1. NiFeMo₂ (P4/mmm): DFT-r2SCAN unscreened plasma energy of free electrons 6.09 eV, least unscreened plasma energy over polarisations 5.60 eV, lowest plasmon 15.79 eV, plasmonic quality −ε1/ε2 at 633 nm 0.10, sunlight absorbed by an opaque piece 33 %, daylight through a 10 nm film 14 %